Simulation summary

1. AgCuSrSb₂ (I4̄m2): r²SCAN+rVV10 DOS(EF) 0.38 per eV per atom
2. AgMg₃La (Pnma): r²SCAN DOS(EF) 0.67 per eV per atom
3. Pd9InAl2 (P4/mmm): r²SCAN DOS(EF) 0.73 per eV per atom
4. Ga₂YSb (P4/mmm): r²SCAN DOS(EF) 0.28 per eV per atom
5. Ga₄PdSr₂Ge₃ (P4̄m2): r²SCAN DOS(EF) 0.29 per eV per atom
6. HfPdSn (P63mc): r²SCAN DOS(EF) 0.19 per eV per atom
7. NiCo₂Hf (P4/mmm): r²SCAN DOS(EF) 0.54 per eV per atom
8. SnAg₄Mg (Cmmm): r²SCAN DOS(EF) 0.26 per eV per atom
9. Mg3Zr2In3 (Pmmm): r²SCAN DOS(EF) 0.37 per eV per atom
10. Ag4Sn2Te5 (R-3m): r²SCAN+rVV10 DOS(EF) 0.47 per eV per atom
11. Nb6Cr5Al (Immm): r²SCAN DOS(EF) 0.78 per eV per atom
12. NiY₅Sb₂ (Pnma): r²SCAN+rVV10 DOS(EF) 0.53 per eV per atom
13. Pd₁₅HfMg₄ (P4/mmm): r²SCAN DOS(EF) 0.79 per eV per atom
14. Al₃ZnCa₄ (Pmm2): r²SCAN DOS(EF) 0.49 per eV per atom
15. Ga₃Rh₂Sr₄ (C2/m): r²SCAN DOS(EF) 0.55 per eV per atom
16. Al₂GdSi₂ (P3̄m1): r²SCAN DOS(EF) 0.34 per eV per atom